r2SCAN run on Ba3Hf2O7 in I4/mmm, No. 139 finished: formation energy from the elements = -3.54 eV/atom